crystal; space group; method; remark; intrinsic carrier density at 300 K [cm^-3]; intrinsic carrier density at 600 K [cm^-3]; intrinsic carrier density at 900 K [cm^-3]
CaRu2As2; I4/mmm; r2SCAN with spin–orbit coupling; The undoped crystal's own electrons and holes change the coefficient by 10 μV/K or more up to 10²¹ per cm³ at 300 K, up to 10²¹ at 600 K and up to 10²¹ at 900 K, and the second set's often at heavier doping and lower temperature too. Those values, of which some even have their sign reversed, hang on the overlap, and on giving electrons and holes the same relaxation time. r2SCAN can close a real gap. HSE06 gives these bands no gap; 4.1e+21; 4.2e+21; 4.2e+21
Ag2Ge3Li3; Pn-3m; HSE06 with spin–orbit coupling; -; 7.6e+20; 8.5e+20; 9.8e+20